Compound & Space group & Case & Functional & Remark & Result \\
\hline
HfO2 & Pca21 & Ti on Hf's site, in its lowest form at each charge & DD-r2SCAN & not checked against measurements & relaxation volume in charge state -2 with the Fermi level at the valence band maximum 4.5 Å^3; ΔV$_{rel}$ (q = -2, E$_F$ = E$_C$) 0.9 Å^3 \\
hexagonal La$_2$O$_3$ & P-3m1, #164 & Va$_{\mathrm{La}}$-Ge$_{\mathrm{La}}$ associate, most stable configuration of each charge state & DD-r2SCAN & not checked against measurements & relaxation volume in charge state -2 with the Fermi level at the valence band maximum -1.7 Å^3; ΔV$_{rel}$ (q = -2, E$_F$ = E$_C$) -2.6 Å^3; biaxial strain coefficient of the formation energy ((001) plane, tensile strain positive) in charge state -2, Fermi energy at the valence-band maximum 151 meV/%; strain derivative of the defect formation energy for uniaxial stress along [100] (tensile strain positive), charge state -2, E$_F$ at the VBM, minimum over defect orientations 14 meV/%; upper limit over orientations of the formation energy vs. tensile strain slope, uniaxial stress along [100], charge -2, Fermi energy at the valence band edge 37 meV/% \\
fluorite-type CoSi2 & Fm-3m & Cd on Co's site & r²SCAN & not checked against measurements & V$_{rel}$ 16.0 Å^3; biaxial strain coefficient of the formation energy, (001) plane, tensile strain positive -157 meV/%; strain derivative of the defect formation energy under uniaxial tension along [100] -49 meV/% \\
cubic MgO & Fm-3m, #225 & N$_{\mathrm{i}}$ defect, minimum-energy geometry along the jump path & GGA-PBEsol & a rival form or path lies close; not checked against measurements & relaxation volume in charge state -1 with the Fermi level at the valence band maximum 17.8 Å^3; ΔV$_{rel}$ (q = -1, E$_F$ = E$_C$) 8.0 Å^3 \\
Al & Fm-3m & Mo on Al's site next to a vacancy of Al, in the lowest form on its migration path & RPBE & the same calculation in PBEsol missed its lab check & V$_{rel}$ -11.0 Å^3 \\
cubic NbC & Fm-3m, #225 & H trapped at a vacancy of Nb, nearest neighbors of H: 1 C & r²SCAN & rough, from a coarse k-mesh & V$_{rel}$ -1.2 Å^3 \\
4H-SiC & P63mc & C on Si's site next to O on C's site, in its lowest form at each charge & DD-r2SCAN & not checked against measurements & relaxation volume in charge state +2 with the Fermi level at the valence band maximum -8.7 Å^3; ΔV$_{rel}$ (q = +2, E$_F$ = E$_C$) -7.8 Å^3; biaxial strain coefficient of the formation energy ((001) plane, tensile strain positive) in charge state +2, Fermi energy at the valence-band maximum 87 meV/%; strain derivative of the defect formation energy for uniaxial stress along [100] (tensile strain positive), charge state +2, E$_F$ at the VBM, minimum over defect orientations -22 meV/%; upper limit over orientations of the formation energy vs. tensile strain slope, uniaxial stress along [100], charge +2, Fermi energy at the valence band edge 148 meV/% \\
θ-CuAl2 & I4/mcm & W on Cu's site & RPBE & not checked against measurements & V$_{rel}$ 9.5 Å^3; biaxial strain coefficient of the formation energy, (001) plane, tensile strain positive -89 meV/%; strain derivative of the defect formation energy under uniaxial tension along [100] -29 meV/% \\
w-AlN & - & Mg$_{\mathrm{Al}}$ defect, most stable configuration of each charge state & r²SCAN & not checked against measurements & relaxation volume of the defect with charge 0 4.8 Å^3; slope of the defect formation energy versus biaxial strain in the (001) plane (tensile positive) for charge state 0 -184 meV/%; slope of defect formation energy vs. axial tensile strain, uniaxial stress in the [100] direction, q = 0 -66 meV/% \\
c-Si & - & N$_{\mathrm{Si}}$-Al$_{\mathrm{Si}}$ associate, most stable configuration of each charge state & HSE06 & - & relaxation volume in charge state -1 with the Fermi level at the valence band maximum -14.4 Å^3; ΔV$_{rel}$ (q = -1, E$_F$ = E$_C$) -11.5 Å^3; lower bound over defect orientations of the formation energy change per unit tensile biaxial strain in the (001) plane, charge -1, Fermi level at VBM 93 meV/%; max. slope of formation energy vs. (001) biaxial tensile strain across orientational variants of the defect, q = -1, E$_F$ = VBM 146 meV/%; strain derivative of the defect formation energy for uniaxial stress along [110] (tensile strain positive), charge state -1, E$_F$ at the VBM, minimum over defect orientations -12 meV/%; upper limit over orientations of the formation energy vs. tensile strain slope, uniaxial stress along [110], charge -1, Fermi energy at the valence band edge 116 meV/% \\
tetragonal ZrSiO$_4$ & I4$_1$/amd, #141 & Va$_{\mathrm{Zr}}$-Va$_{\mathrm{O}}$ associate, most stable configuration of each charge state & r²SCAN & not checked against measurements & relaxation volume of the defect with charge 0 5.1 Å^3; slope of the defect formation energy versus biaxial strain in the (001) plane (tensile positive) for charge state 0 -22 meV/%; strain sensitivity of the defect formation energy under [100] uniaxial tensile stress, signed minimum over orientations (q = 0) -116 meV/%; rate of change of the formation energy with uniaxial-stress tensile strain along [100], q = 0, highest value over orientations 95 meV/% \\
WC-type TaN & - & Pt$_{\mathrm{Ta}}$ defect & GGA-PBEsol & not checked against measurements & V$_{rel}$ 1.9 Å^3; biaxial strain coefficient of the formation energy, (001) plane, tensile strain positive -115 meV/%; strain derivative of the defect formation energy under uniaxial tension along [100] -40 meV/% \\
BN & F-43m & Si on B's site next to a vacancy of B, in the lowest form on its migration path & GGA-PBEsol & not checked against measurements & relaxation volume in charge state -2 with the Fermi level at the valence band maximum 8.9 Å^3; ΔV$_{rel}$ (q = -2, E$_F$ = E$_C$) 8.0 Å^3 \\
Co & Fm-3m & Li on Co's site & GGA-PBEsol & the same calculation in RPBE missed its lab check & V$_{rel}$ 0.2 Å^3; biaxial strain coefficient of the formation energy, (111) plane, tensile strain positive -5 meV/%; strain derivative of the defect formation energy under uniaxial tension along [100] -1 meV/% \\
zinc-blende Si$_{0.5}$Ge$_{0.5}$ & - & C$_{\mathrm{i}}$ defect, ordered alloy, lowest-energy configuration for each charge state & r²SCAN & not checked against measurements & relaxation volume of the defect with charge 0 9.7 Å^3; minimum dE_f/dε over defect orientations for biaxial tensile strain in the (001) plane, charge state 0 -152 meV/%; biaxial strain coefficient of the defect formation energy ((001) plane, tensile positive), highest value over all orientations, charge state 0 106 meV/%; strain sensitivity of the defect formation energy under [110] uniaxial tensile stress, signed minimum over orientations (q = 0) -73 meV/%; rate of change of the formation energy with uniaxial-stress tensile strain along [110], q = 0, highest value over orientations 103 meV/% \\
anatase TiO2 & I41/amd & interstitial Mn, in the lowest form on its migration path & r²SCAN & not checked against measurements & relaxation volume in charge state +3 with the Fermi level at the valence band maximum 10.5 Å^3; ΔV$_{rel}$ (q = +3, E$_F$ = E$_C$) 8.8 Å^3 \\
B2 RuAl & Pm-3m, #221 & W$_{\mathrm{Al}}$ defect & r²SCAN & not checked against measurements & V$_{rel}$ 3.4 Å^3; biaxial strain coefficient of the formation energy, (001) plane, tensile strain positive -50 meV/%; strain derivative of the defect formation energy under uniaxial tension along [100] -17 meV/% \\
MnP-type NiSi & - & Va$_{\mathrm{Ni}}$-Zr$_{\mathrm{Ni}}$ associate, minimum-energy geometry along the jump path & GGA-PBEsol & a rival form or path lies close; not checked against measurements & V$_{rel}$ 6.4 Å^3 \\
Rh & Fm-3m & Cl trapped at a vacancy, Cl next to 12 Rh & r²SCAN & rough, from a coarse k-mesh & V$_{rel}$ 4.2 Å^3 \\
β-Si$_3$N$_4$ & - & Ag$_{\mathrm{i}}$ defect, most stable configuration of each charge state & DD-r2SCAN & not checked against measurements & relaxation volume in charge state +1 with the Fermi level at the valence band maximum 4.0 Å^3; ΔV$_{rel}$ (q = +1, E$_F$ = E$_C$) 6.3 Å^3; biaxial strain coefficient of the formation energy ((001) plane, tensile strain positive) in charge state +1, Fermi energy at the valence-band maximum -181 meV/%; formation energy strain slope, uniaxial tension ∥ [100], q = +1, E$_F$ − E$_{VBM}$ = 0 -52 meV/% \\
hexagonal Pd$_2$Si & P-62m, #189 & Pd$_{\mathrm{i}}$ defect & r²SCAN & the crystal distorts easily, so it may depend on the cell; a host atom left its site as it relaxed; may depend on the cell's size; another form has nearly the same energy & Ω$_{rel}$ (supercell size: 180 sites) 19.1 Å^3; d$_{min}$(defect–Si) 2.41 Å; Bader charge on the Pd point-defect atom -0.40 e \\
alpha-GaN & - & Ti$_{\mathrm{Ga}}$ defect, most stable configuration of each charge state & HSEsol & not checked against measurements & relaxation volume in charge state +1 with the Fermi level at the valence band maximum 1.7 Å^3; ΔV$_{rel}$ (q = +1, E$_F$ = E$_C$) 7.6 Å^3; biaxial strain coefficient of the formation energy ((001) plane, tensile strain positive) in charge state +1, Fermi energy at the valence-band maximum -83 meV/%; formation energy strain slope, uniaxial tension ∥ [100], q = +1, E$_F$ − E$_{VBM}$ = 0 -28 meV/% \\
monoclinic Ga$_2$O$_3$ & - & Ti$_{\mathrm{Ga}}$-C$_{\mathrm{O}}$ associate, most stable configuration of each charge state & HSE06 & not checked against measurements & relaxation volume in charge state +1 with the Fermi level at the valence band maximum 5.6 Å^3; ΔV$_{rel}$ (q = +1, E$_F$ = E$_C$) 13.0 Å^3; biaxial strain coefficient of the formation energy ((001) plane, tensile strain positive) in charge state +1, Fermi energy at the valence-band maximum -228 meV/%; formation energy strain slope, uniaxial tension ∥ [100], q = +1, E$_F$ − E$_{VBM}$ = 0 -103 meV/% \\
diamond (C) & - & Ar$_{\mathrm{i}}$ defect, minimum-energy geometry along the jump path & GGA-PBEsol & the same calculation in r2SCAN missed its lab check & relaxation volume of the defect with charge 0 17.8 Å^3 \\